Simulation summary

Formula  Space group  Case  expt.  Functional  Remark  Result
(10-10) hexagonal UPdSn surface  P6_3/mmc  4.3 Å film  -  PBEsol+D3(BJ)  doubtful: it includes the strain energy of another functional's geometry  E_surf 2.06 J m⁻²
double perovskite SFRO  I4/m  -  a = 5.561, c = 7.901 Å (rock-salt-ordered double perovskite)  r2SCAN meta-GGA  doubtful  a 5.548 Å; lattice constant c 7.931 Å
monoclinic La6Ru2Zn  C2/m  -  -  r2SCAN meta-GGA  -  E_f -0.25 eV atom⁻¹
(010) orthorhombic Ag2H2F5 surface  Immm  4.8 Å film  -  DFT (PBEsol)  -  workfunction 7.33 eV
triclinic Ta6WC7  P-1  V_C^× center (site 2 of 4), 42-atom cell, from the pure elements  -  MACE-MPA-0 (machine-learned potential)  -  ΔE_f 0.14 eV
rhombohedral calcium titanate (CaTiO3)  R-3  N_O center, 1 in 24  -  DFT (PBEsol)  -  net magnetic moment of the simulation cell (spin only) 1 μ_B; largest local spin magnetic moment μ_spin 0.590 μ_B
(101) tetragonal Sc5MnCu4 surface  P4/mmm  12.5 Å film  -  HSE06 hybrid DFT  doubtful  workfunction 3.47 eV
(100) tetragonal YbMn2Ge2 surface  I4/mmm  7.8 Å film  -  HSE06 hybrid DFT  -  computed electronic band gap 0.00 eV